{"compound": "K3TaSe3S", "space_group": "Cm", "method": "rev-vdW-DF2", "ΔH_f [eV per atom]": -1.2}
{"compound": "Ga2Al2N3P", "space_group": "Cmm2", "method": "DFT (PBEsol)", "ΔH_f [eV per atom]": -0.7}
{"compound": "CsLaTe2", "space_group": "R3m", "method": "DFT (r2SCAN)", "ΔH_f [eV per atom]": -1.8}
{"compound": "BaIrNiCu", "space_group": "R3m", "method": "hybrid DFT (HSE06)", "ΔH_f [eV per atom]": -0.1}
{"compound": "CuAuMg6Zn4", "space_group": "Imm2", "method": "DFT (PBEsol)", "ΔH_f [eV per atom]": -0.1}
{"compound": "half-Heusler ScPdSb", "method": "PET-OMat-S (machine-learned potential)", "ΔH_f [eV per atom]": -1.0}
{"compound": "Sr2Mn2OSe2F2", "space_group": "I4/mmm", "method": "r2SCAN+rVV10", "ΔH_f [eV per atom]": -2.6}
{"compound": "Ti5Cu", "space_group": "Cmmm", "method": "hybrid DFT (HSE06)", "ΔH_f [eV per atom]": 0.1}
{"compound": "RhCu2Al3", "space_group": "Cmmm", "method": "SCAN", "remark": "doubtful: it includes the strain energy of another functional's geometry", "ΔH_f [eV per atom]": -0.7}
{"compound": "W3Ru", "space_group": "Immm", "method": "MS-PBEl", "ΔH_f [eV per atom]": 0.1}
{"compound": "CdPO2Cl", "space_group": "P21/m", "method": "DFT (r2SCAN)", "ΔH_f [eV per atom]": -1.4}
{"compound": "Ba2HgAsSb", "space_group": "P21/m", "method": "PET-OMAD-S (machine-learned potential)", "ΔH_f [eV per atom]": -0.9}
{"compound": "Mo2RhAl", "space_group": "Pmmm", "method": "MS-PBEl", "remark": "doubtful: it includes the strain energy of another functional's geometry", "ΔH_f [eV per atom]": -0.3}
{"compound": "Pd6SnPb", "space_group": "Fm-3m", "method": "PET-OMAD-S (machine-learned potential)", "ΔH_f [eV per atom]": -0.4}
{"compound": "WTa2S5Te", "space_group": "P3m1", "method": "vdW-DF3-opt2", "ΔH_f [eV per atom]": -0.9}
{"compound": "SiGeSb", "space_group": "P-3m1", "method": "hybrid DFT (HSE06)", "ΔH_f [eV per atom]": 0.3}
{"compound": "Ti2TaAl3", "space_group": "P2/m", "method": "DFT (PBEsol)", "ΔH_f [eV per atom]": -0.4}
{"compound": "AgC2SeSO6F6", "space_group": "P1", "method": "r2SCAN+D3(BJ)", "ΔH_f [eV per atom]": -1.2}
{"compound": "HfTa2WO10", "space_group": "P4mm", "method": "DFT (PBEsol)", "ΔH_f [eV per atom]": -2.7}
{"compound": "AuPd2Zn", "space_group": "P4/mmm", "method": "optB88-vdW", "ΔH_f [eV per atom]": -0.3}
{"compound": "Hg2Zn4Se3Te3", "space_group": "P3m1", "method": "DFT (LDA)", "remark": "doubtful: it includes the strain energy of another functional's geometry", "ΔH_f [eV per atom]": -0.3}
{"compound": "Cu3In4", "space_group": "R-3m", "method": "MACE-MPA-0 (machine-learned potential)", "ΔH_f [eV per atom]": 0.1}
{"compound": "K2LaYTe4", "space_group": "P2/m", "method": "DFT (r2SCAN)", "ΔH_f [eV per atom]": -1.7}
{"compound": "CaPd2Ag4", "space_group": "I4/mmm", "method": "DFT (PBEsol)", "ΔH_f [eV per atom]": -0.2}
{"compound": "Pd2Si3", "space_group": "P6_3/mmc", "method": "AM05", "ΔH_f [eV per atom]": -0.4}
{"compound": "Hf2Zr2TiCrN6", "space_group": "C2", "method": "r2SCAN+rVV10", "remark": "not the ground state; doubtful: it includes the strain energy of another functional's geometry", "ΔH_f [eV per atom]": -1.8}
{"compound": "ScAsSe3", "space_group": "P2_1/m", "method": "PET-OMat-S (machine-learned potential)", "ΔH_f [eV per atom]": -0.9}
{"compound": "Ca3MgCuAg", "space_group": "I4/mmm", "method": "DFT (r2SCAN)", "ΔH_f [eV per atom]": -0.1}
{"compound": "AgH4WNS4", "space_group": "I-4", "method": "r2SCAN+rVV10", "remark": "doubtful: it includes the strain energy of another functional's geometry", "ΔH_f [eV per atom]": -0.5}
{"compound": "In2Al5Sb4As3", "space_group": "R3m", "method": "hybrid DFT (HSE06)", "ΔH_f [eV per atom]": -0.4}
{"compound": "Mn3Pb", "space_group": "P4mm", "method": "DFT (LDA)", "ΔH_f [eV per atom]": 0.6}
{"compound": "HfSH2", "space_group": "Pmn2_1", "method": "DFT (PBEsol)", "ΔH_f [eV per atom]": -1.0}